## SnMoSe4 (Cm, No. 8), P = 8 GPa
r2SCAN+rVV10 results
atomic volume: 20.5 Å³/atom

## C10H5ClO3 (P-1)
rVV10 results
calculated Eg^dir: 2.204 eV

## SnPtS2Se2 (Pm, No. 6), lattice fixed to that of TiPtS2Se2
HSE06+D3(BJ) results
calculated VBM–CBM gap: 1.09 eV

## thallium hexafluoroantimonate (R-3, No. 148)
PET-MAD-S 1.6 (machine-learned potential) results
lowest Γ-point phonon frequency excluding acoustic modes (imaginary reported as negative): 45.53 cm-1

## Ta6ZrRu (I4/mmm)
PET-MAD-S 1.6 (machine-learned potential) results
lowest Γ-point phonon frequency excluding acoustic modes (imaginary reported as negative): 88.65 cm-1

## AuSnSb (P3m1, No. 156)
MS0 results
electronic DOS in a window of about ±0.2 eV centered on the Fermi energy: 0.421 states/eV per atom
average Fermi velocity: 11.30 10⁵ m/s

## MnIr4Al5 (P4/mmm, No. 123)
DFT (PBEsol) results
formation energy per atom: -0.81 eV per atom

## beta-Cr2N (P-31m), +1% uniaxial strain along [1-100]
r2SCAN-L results
calculated VBM–CBM gap: 0.00 eV
experimental value: unstrained Cr2N (P-31m): band gap = 0 eV (metallic, no gap)

## Rb3SbF6 (R3), +2% biaxial strain in the (0001) plane
DFT (PBEsol) results
remark: doubtful
electron band mass: 2.29 m₀

## Yb4Bi2O (I4/mmm, No. 139)
PBE0 results
remark: 4f levels left out
calculated Eg^dir: 2.065 eV
median optical transition energy: 4.871 eV

## Pt10CdIn (Cmmm, No. 65)
vdW-DF-C09 results
electronic DOS in a window of about ±0.4 eV centered on the Fermi energy: 0.875 states/eV per atom

## β-berlinite (aluminum phosphate), +2% (0001) biaxial strain
DFT (r2SCAN) results
lattice parameter along the a axis: 5.217 Å
c-axis length: 10.97 Å
crystal density: 2.350 g/cm³
avg. NN distance rNN: 1.559 Å
smallest first-neighbour distance of aluminum: 1.737 Å
maximum first-shell bond length around aluminum: 1.737 Å
experimental value: unstrained AlPO4 (berlinite, hexagonal, P3121): density = 2.618 g/cm³ (X-ray); unstrained AlPO4 (high-quartz, P6422): a = 5.029, c = 11.05 Å (high-temperature form)